an N dangling bond (backed by three Ga) with added F near the interface of Al2SiO5 on GaN(0001), 1.2 Å into the GaN from interface 2, the N face, (000-1), of GaN against Al2SiO5 | HSE06 (remark: one site in one model; the site was built around H, so may be tight; a lower structure may be missing; the passivant doesn't stay bonded at the defect; the defect moves or rebonds away from this site; its depth differs with its charge; not checked against measurements) | binding energy (positive if bound) relative to interstitial F 5.1 Å into the GaN (Fermi level at mid-gap of GaN): 2.97 eV | binding energy (positive if bound) relative to interstitial F 5.1 Å into the GaN (Fermi level at the CBM of GaN): 2.46 eV